| Crystal | Symmetry | Case | Method | Result |
|---|---|---|---|---|
| Ga4Al2PAs5 | Cm | +3% biaxial strain in the (100) plane, other dimensions held | PET-OMat-S (machine-learned potential) | energy relative to the unstrained cell 19.53 meV/atom; mean in-plane stress, positive in tension 4.205 GPa |
| Zn$_{3}$S$_{2}$Se | C222 | -2.4% uniaxial strain along [010] | PET-MAD-S 1.6+D3(BJ) (machine-learned potential) | energy relative to the unstrained cell 3.371 meV/atom; uniaxial stress, positive in tension -2.449 GPa |
| Zn2SSe | P-4m2 | +2% biaxial strain in the (001) plane, other dimensions held | PBE | energy relative to the unstrained cell 6.656 meV/atom; mean in-plane stress, positive in tension 2.549 GPa |
| cupric oxide | P6$_{3}$/mmc | +2% biaxial strain in the (0001) plane | PBE+D3(BJ) | energy relative to the unstrained cell 13.42 meV/atom; mean in-plane stress, positive in tension 7.914 GPa |
| GaAlAsSb | R3m | +3% biaxial strain in the (0001) plane, other dimensions held | PBEsol | energy relative to the unstrained cell 19.95 meV/atom; mean in-plane stress, positive in tension 3.942 GPa |
| zinc-blende ZnTe | - | -3% uniaxial strain along [110] | MACE-MPA-0 (machine-learned potential) | energy relative to the unstrained cell 4.960 meV/atom; uniaxial stress, positive in tension -1.783 GPa |
| zinc-blende gallium phosphide | F$\bar{4}$3m | +2% uniaxial strain along [110] | PET-OMat-S (machine-learned potential) | energy relative to the unstrained cell 3.070 meV/atom; uniaxial stress, positive in tension 2.356 GPa |
| Na2CO3 | C2/m | +1.5% biaxial strain in the (001) plane | PBE | energy relative to the unstrained cell 1.549 meV/atom; mean in-plane stress, positive in tension 1.570 GPa |